We ran r²SCAN on monoclinic Sr2Ni5Si4 (#12) and found that its Sr 4d projected DOS at the Fermi level (states/eV per Sr atom) is 0.37, its Ni 3d projected DOS at the Fermi level (states/eV per Ni atom) is 0.49 and its Si 3p projected DOS at the Fermi level (states/eV per Si atom) is 0.39. When monoclinic Ca2LaPt2 (#11) is calculated with r²SCAN, the Ca 3d projected DOS at the Fermi level (states/eV per Ca atom) is 0.33, the La 5d projected DOS at the Fermi level (states/eV per La atom) is 0.74, the La 4f projected DOS at the Fermi level (states/eV per La atom) is 0.060 and the Pt 5d projected DOS at the Fermi level (states/eV per Pt atom) is 0.082. When Ba6Se3I2 (C2/m) is calculated with r²SCAN+rVV10, the Ba 5d projected DOS at the Fermi level (states/eV per Ba atom) is 0.83, the Se 4p projected DOS at the Fermi level (states/eV per Se atom) is 0.032 and the I 5p projected DOS at the Fermi level (states/eV per I atom) is 0.032. When trigonal Ba3Fe2PdO9 (#164) is calculated with r²SCAN+U, the Ba 5d projected DOS at the Fermi level (states/eV per Ba atom) is 0.068, the Fe 3d projected DOS at the Fermi level (states/eV per Fe atom) is 0.17, the Pd 4d projected DOS at the Fermi level (states/eV per Pd atom) is 1.79 and the O 2p projected DOS at the Fermi level (states/eV per O atom) is 0.71. When cubic HoNi4Cd (#216) is calculated with r²SCAN, the Ho 5d projected DOS at the Fermi level (states/eV per Ho atom) is 0.17, the Ni 3d projected DOS at the Fermi level (states/eV per Ni atom) is 0.63 and the Cd 4d projected DOS at the Fermi level (states/eV per Cd atom) is 0.004. When Pt6Sn2B (C2/m) is calculated with r²SCAN, the Pt 5d projected DOS at the Fermi level (states/eV per Pt atom) is 0.23, the Sn 5s projected DOS at the Fermi level (states/eV per Sn atom) is 0.088, the Sn 5p projected DOS at the Fermi level (states/eV per Sn atom) is 0.21 and the B 2p projected DOS at the Fermi level (states/eV per B atom) is 0.14. When orthorhombic ScPd6Cu5 (#65) is calculated with r²SCAN, the Sc 3d projected DOS at the Fermi level (states/eV per Sc atom) is 0.24, the Pd 4d projected DOS at the Fermi level (states/eV per Pd atom) is 0.12 and the Cu 3d projected DOS at the Fermi level (states/eV per Cu atom) is 0.12. When monoclinic Y4SbAsSe2 (#10) is calculated with r²SCAN+rVV10, the Y 4d projected DOS at the Fermi level (states/eV per Y atom) is 0.59, the Sb 5s projected DOS at the Fermi level (states/eV per Sb atom) is 0.003, the Sb 5p projected DOS at the Fermi level (states/eV per Sb atom) is 0.11, the As 4s projected DOS at the Fermi level (states/eV per As atom) is 0.004, the As 4p projected DOS at the Fermi level (states/eV per As atom) is 0.073 and the Se 4p projected DOS at the Fermi level (states/eV per Se atom) is 0.070. When orthorhombic La2Pt9Zn (#65) is calculated with r²SCAN, the La 5d projected DOS at the Fermi level (states/eV per La atom) is 0.24, the La 4f projected DOS at the Fermi level (states/eV per La atom) is 0.050, the Pt 5d projected DOS at the Fermi level (states/eV per Pt atom) is 0.37 and the Zn 3d projected DOS at the Fermi level (states/eV per Zn atom) is 0.010. We ran r²SCAN on trigonal CeMg2Rh3 (#164) and found that its Ce 5d projected DOS at the Fermi level (states/eV per Ce atom) is 0.36, its Ce 4f projected DOS at the Fermi level (states/eV per Ce atom) is 0.59 and its Rh 4d projected DOS at the Fermi level (states/eV per Rh atom) is 0.17. We ran r²SCAN on orthorhombic Ta4GeC2 (#63) and found that its Ta 5d projected DOS at the Fermi level (states/eV per Ta atom) is 0.50, its Ge 4s projected DOS at the Fermi level (states/eV per Ge atom) is 0.011, its Ge 4p projected DOS at the Fermi level (states/eV per Ge atom) is 0.11 and its C 2p projected DOS at the Fermi level (states/eV per C atom) is 0.085. We ran r²SCAN on orthorhombic Y2ScRhGa3Ge2 (#38) and found that its Ge 4p projected DOS at the Fermi level (states/eV per Ge atom) is 0.073.